Simulation summary

A substitutional Ru impurity in diamond-cubic Ge (space group Fd-3m) (spin-polarized, total moment 0 μB at charge state 0 and 1 μB at charge state -1) was studied in HSE06 (remark: such values missed their lab check), where its relaxation energy (charge 0, from the geometry of charge -1) equals 0.11 eV, its Huang Rhys factor (charge 0, from the geometry of charge -1) equals 9.9, its effective phonon energy (charge 0, along the 0/-1 configuration coordinate) equals 11 meV, its relaxation energy (charge -1, from the geometry of charge 0) equals 0.07 eV, its Huang Rhys factor (charge -1, from the geometry of charge 0) equals 5.8 and its effective phonon energy (charge -1, along the 0/-1 configuration coordinate) equals 11 meV.